1. CN adsorbed on the Ir(111) surface with 6.8 preadsorbed CN per nm², A = 1.03 nm²: rev-vdW-DF2 (remark: the layer rearranges into a higher form than its reference, and a lower one may exist) minimum bond length from adsorbed-species carbon to surface iridium 1.96 angstrom, minimum bond length from adsorbed-species nitrogen to surface iridium 2.36 angstrom, r(C–N) within the adsorbate 1.20 angstrom